formula, symmetry, case, method, remark, result
Mg2HfZr3In6, I4mm, at 4.5 GPa, r2SCAN meta-GGA, -, lattice constant a 4.384 Å; lattice constant c 26.09 Å; density 7.878 g/cm³; mean distance to the nearest neighbour 3.075 Å; shortest distance from Mg to its first shell of neighbours 3.076 Å; longest distance from Mg to its first shell of neighbours 3.100 Å
AuAg2Sn, "P4/mmm, No. 123", -, DFT-LDA, -, formation energy -0.1 eV/atom
MgMoN2, "P6_3/mmc, No. 194", +1.5% biaxial strain in the (10-10) plane, HSE06 hybrid DFT, without LO-TO splitting, highest zone-center phonon frequency 799 cm-1
CaAg2Te2, "P-3m1, No. 164", -, vdW-DF3-opt2, -, formation energy -0.7 eV/atom